We ran r²SCAN+rVV10 on the etch step (*O)2Si(OH)2 + HF(g) → (*O)SiF(OH)2 + *OH (HF breaking the Si-O back bond; once the site has reacted with 1 H2O) on noncrystalline SiO₂ surface with 4.1 OH per 100 Å² (at the Si that starts bonded to O at 1.61, O at 1.63, O at 1.63 and O at 1.63 Å, whose 1.63 Å bond breaks, 1.45 nm² cell) (remark: one patch of a glass that a learned potential made; one site of one small amorphous model; the surface is metastable, as it has a lower form) and found that its d(Si–F) of the new bond in the product is 1.59 angstrom and its d(O–H) of the new bond in the product is 0.96 angstrom.
We ran r2SCAN meta-GGA on an O atom (bonded to 4 In at 2.05 to 2.33 Å) in amorphous In-Ga-Zn-O (In:Ga:Zn = 2:2:1) (defect-free, quenched sample 6) (remark: such values missed their lab check; a learned potential made the glass) and found that its ¹⁷O quadrupolar coupling constant C_Q is 2.24 MHz and its EFG asymmetry parameter η is 0.54.
When AlN in the flat-layer P6_3/mmc-type hexagonal structure (planarity imposed), 66.7% of cation sites occupied by Ga (stress-free, one quasi-random Ga32Al16N48 cell) is calculated with r²SCAN+rVV10 (remark: not checked against measurements), the total energy difference with respect to the wurtzite phase is 434.1 meV per formula unit.
We ran r²SCAN+rVV10 on polar orthorhombic (Pca21) HfO2 with Ce on 6.25% of the cation sites ((111) film at +1% biaxial strain, one quasi-random Hf30Ce2O64 cell, single domain, axis 1 the long one and 3 along the polarization as counted from fluorite) and found that its e33 (clamped-ion) is 0.62 C m⁻², its ion-relaxation contribution to e33 is -2.01 C m⁻² and its C33 at fixed internal atomic coordinates is 434 GPa.
We ran r2SCAN meta-GGA on an O atom (bonded to 2 Ga; 2.78 Å from the defect) at an O vacancy holding two H (charge +2; as one H on metal and a hydroxyl; the missing O was bonded to 3 Ga; nearest metals Ga at 1.8 Å, Ga at 1.9 Å, Ga at 2.2 Å, Ga at 3.4 Å and Ga at 3.7 Å) in non-crystalline Ga-Zn oxide of metal composition Ga:Zn = 5:1 (remark: such values missed their lab check; a learned potential made the glass) and found that its ¹⁷O quadrupolar coupling constant C_Q is -5.43 MHz and its EFG asymmetry parameter η is 0.60.
When C6H6 adsorbed on Rh(211) is calculated with r²SCAN+rVV10//rev-vdW-DF2 (remark: the same calculation in rev-vdW-DF2 missed its lab check; the slab's lower magnetic state isn't used), the E_ads (negative if bound) is -2.94 eV and the formation energy (reference species: CH₄(g), H₂(g)) is 4.33 eV.
When a full inhibitor layer of (dimethylamino)trimethylsilane (bound by SiMe3(NMe2) + H* → SiC3H9* + C2H7N) on hydroxylated hexagonal La2O3(0001), with 10.0 OH per nm² (1.20 nm² cell, 2.5 molecules per nm²) is calculated with r²SCAN+rVV10 (remark: this method missed its lab check on layers' densities and losses; the slab has a lower form; this layer may not form), the average ΔE of reaction per molecule is -1.18 eV and the reaction energy of putting back the most weakly held molecule is -1.23 eV.
When Ga in place of one Mo atom 3.1 Å below the Si-terminated tetragonal MoSi2(112) surface is calculated with r²SCAN+rVV10 on rescaled rev-vdW-DF2 geometries (remark: the same calculation in rev-vdW-DF2 missed its lab check on pure metals), the substitutional incorporation energy (Ga source: gaseous GaH₃ minus 3/2 H₂, Mo sink: crystalline Mo) is 2.00 eV and the energy change on moving the impurity to this site from an equivalent site 5.0 Å below the surface is -0.54 eV.
When the polar Pca2₁ phase of Hf₀.₅Zr₀.₅O₂ with 6.25 cat.% Lu and 6.25 cat.% Ta (stress-free, one quasi-random Hf14Zr14Lu2Ta2O64 cell, uniform polarization reversal with the polar and spacer layers swapping roles) is calculated with r2SCAN meta-GGA (remark: the same calculation in r2SCAN+rVV10 missed its lab check; another path to the same state is lower; real films switch at far lower fields), the ideal coercive field from the steepest point of the switching energy profile, forward is 12.2 MV/cm and the intrinsic coercive field from max. dE/dP along the path, backward switching is 12.0 MV/cm.
We ran CCSD(T)//ωB97X-D3(BJ) on gaseous ScCl (name: scandium monochloride) (remark: not checked against measurements; a ground state's spin is unsure; not a one-electron transition, so may not be a spectrum's first strong band) and found that its vertical ionization energy is 6.68 eV.
We ran r²SCAN + T-matrix and Boltzmann transport on a substitutional beryllium impurity at the zinc site in ZnInGaO₄ (zinc indium gallium oxide) (R3m, rhombohedral) (ordered model, neutral, averaged over directions) (remark: this method missed its lab check; the real, disordered material conducts heat much less well) and found that its defect density threshold for 10% suppression of κph at room temperature is 1e+20 per cm³.
We ran harmonic transition-state theory on rev-vdW-DF2 on H loss from cyclo[CCCHCHCHCH]* to the surface, giving cyclo[CCCCHCHCH]* + H*, on Mo(321) (remark: this method missed its lab check on barriers) and found that its log10(k1/s⁻¹), forward step, T = 200 °C is 5.4, its log10(k1/s⁻¹), forward step, T = 300 °C is 6.7, its log10(k1/s⁻¹), forward step, T = 400 °C is 7.7 and its log10 of the reverse reaction rate per site in s⁻¹ at unit coverages and 300 °C is 4.9.
When Si₃Ge:Al (P-4m2, 12.5% of Ge sites, [Al] = 1.5×10²¹ cm⁻³) (ordered alloy, periodic array of neutral dopants, at the undoped r2SCAN lattice, no spin-orbit coupling) is calculated with LAK on r²SCAN geometries (remark: not checked against measurements), the εv − εF is 0.386 eV and the distance of the Fermi level below the bottom of the conduction band is 1.260 eV.
We ran PW6B95-D3(BJ)//ωB97X-D3(BJ) on the product complex (PC) for the ligand exchange Rh(CH₂CHCH₂)₃(g) + SiCl₄(g) → Rh(CH₂CHCH₂)₂Cl(g) + SiCl₃CH₂CHCH₂(g) (singlet) (remark: not checked against measurements) and found that its relative enthalpy ΔH at 298 K (isolated reactants taken as zero) is -32.1 kJ mol⁻¹.
We ran HISS on hydrogen interstitial close to the amorphous Al₂O₃/amorphous InGaZn₄O₇ interface (1.2 Å into the amorphous InGaZn4O7 from interface 1, bonded to 1 O at charge +1, bonded to 1 In at charge -1, Fermi level at the VBM of amorphous InGaZn4O7, against H2 molecules) (remark: one site in one model; not checked against measurements) and found that its formation energy (q = 0) is 2.48 eV and its formation energy (q = -1) is 4.72 eV.
When a C atom (bonded to O and 2 C; one of 2 alike) of intact adsorbed acetylacetone (enol) on F/a-Al₂O₃ at 7.2 F atoms nm⁻² (coverage 0.90 per nm²) is calculated with HSE06 ΔSCF on r²SCAN+rVV10 geometries (remark: not checked against measurements; one small patch, and a learned potential made the glass; the surface is metastable, as it has a lower form; less sure, as electrons probably drifted into a level that the hole pulls down), the C 1s core-level binding energy shift ΔEB referenced to C bonded to O and 2 C in the free Hacac molecule (1.25, 1.43 and 1.50 Å from its heavy neighbors) is 1.10 eV.